## UPd₂Ga (space group Pnma, #62)
PBEsol+SOC results
density of states within about 0.4 eV of the Fermi energy: 1.641 states/eV per atom
largest on-site spin moment: 1.677 μB
maximum magnitude of the site-projected orbital moment: 2.439 μB

## Y₂NiPdAs₂ (space group Pmc2₁, #26)
GGA-PBEsol results
density of states within about 0.4 eV of the Fermi energy: 0.395 states/eV per atom

## Ta3In (space group Pm-3n), neutral Ta vacancy, 32-atom cell
r2SCAN+SOC results
density of states within about 0.4 eV of the Fermi energy: 1.053 states/eV per atom

## HfMoPt4Si6 (space group Pm), neutral Pt vacancy (site 1 of 4), 24-atom cell
DFT-LDA results
density of states within about 0.4 eV of the Fermi energy: 0.312 states/eV per atom

## MgScIr₄Ga₂ (space group P4/mmm, #123), neutral antisite Ga on the Mg sublattice, periodic cell with 32 atoms
GGA-PBEsol results
density of states within about 0.4 eV of the Fermi energy: 0.170 states/eV per atom

## Sc₃Ni₂Ga (space group P4/mmm, #123), Mn incorporated on the Ni sublattice, site fraction 1/8
TM results
density of states within about 0.4 eV of the Fermi energy: 0.664 states/eV per atom

## WMo₂VS₈ (space group P3m1, #156)
TM results
density of states within about 0.4 eV of the Fermi energy: 0.135 states/eV per atom
spin polarisation near the Fermi level: -30.30 %
largest on-site spin moment: 0.802 μB

## TiNbAl2 (space group P4/mmm)
GGA-PBEsol results
density of states within about 0.4 eV of the Fermi energy: 0.617 states/eV per atom

## A15 W₃Si, neutral W-site vacancy, periodic cell with 32 atoms
r²SCAN results
density of states within about 0.4 eV of the Fermi energy: 0.422 states/eV per atom

## Ti₇TaC₄ (space group R3m, #160), neutral Ti-site vacancy (site 3 of 3), periodic cell with 24 atoms
TM results
density of states within about 0.4 eV of the Fermi energy: 0.593 states/eV per atom

## Cu2ZnO4 (space group R3m)
r2SCAN+SOC results
density of states within about 0.4 eV of the Fermi energy: 0.648 states/eV per atom

## MgLa₂Sn₉ (space group P4/mmm, #123), neutral antisite Mg on the Sn sublattice (site 2 of 4), periodic cell with 24 atoms
r²SCAN results
density of states within about 0.4 eV of the Fermi energy: 0.488 states/eV per atom